{"compound": "NiAsO3", "space_group": "R3, #146", "method": "r2SCAN+U", "formation energy [eV per atom]": -1.16}
{"compound": "ZnAl2Te4", "space_group": "I-4", "method": "r2SCAN+rVV10", "formation energy [eV per atom]": -0.55}
{"compound": "Ti2IrAl3", "space_group": "P63/mmc", "method": "r2SCAN meta-GGA", "formation energy [eV per atom]": -0.71}
{"compound": "Hf2O", "space_group": "Pnnm, #58", "method": "r2SCAN meta-GGA", "formation energy [eV per atom]": -1.88}
{"compound": "Sr2Ca2As2O", "space_group": "I4/mmm, #139", "method": "r2SCAN+rVV10", "formation energy [eV per atom]": -2.01}
{"compound": "Sc3Sn", "space_group": "P63/mmc", "method": "r2SCAN meta-GGA", "formation energy [eV per atom]": -0.51}
{"compound": "GaSiO3", "space_group": "I41/a, #88", "method": "r2SCAN meta-GGA", "formation energy [eV per atom]": -2.39}
{"compound": "InIrO4", "space_group": "P21/c, #14", "method": "r2SCAN meta-GGA", "formation energy [eV per atom]": -1.22}
{"compound": "Sc2Tc3Fe", "space_group": "P63/mmc", "method": "r2SCAN meta-GGA", "formation energy [eV per atom]": -0.28}
{"compound": "HgWO4", "space_group": "C2/c, #15", "lab value": "formation enthalpy = -937 kJ/mol (298 K)", "method": "r2SCAN meta-GGA", "formation energy [eV per atom]": -1.71}
{"compound": "Ti5Ga2C3", "space_group": "R-3m, #166", "method": "r2SCAN meta-GGA", "formation energy [eV per atom]": -0.90}
{"compound": "TlI-type SnS", "lab value": "SnS (Pnma): formation enthalpy = -100 kJ/mol (298 K)", "method": "r2SCAN+rVV10", "formation energy [eV per atom]": -0.50}